| formula | symmetry | case | functional | remark | substitution energy E_sub [eV] |
|---|---|---|---|---|---|
| Ca₂Ru₂O₇ | I4₁/amd | P dopant on an O site (next to 2 Ru), 1 in every 28 substituted | MS1 | doubtful: it includes the strain energy of another functional's geometry | 4.40 |
| Ca₂RuIr₃Si₄ | P4̄m2 | Sr dopant on a Ca site, 1 in every 8 substituted | hybrid DFT (HSE06) | - | 0.46 |
| Ga₄Al₃AsSb₆ | Cm | Si dopant on a Ga site (site 3 of 4), 1 in every 12 substituted | r2SCAN+SOC | doubtful: it includes the strain energy of another functional's geometry | 1.41 |
| Hf₂CrN₃ | P3̄m1 | Mn dopant on a Cr site, 1 in every 8 substituted | DFT (r2SCAN) | - | 0.06 |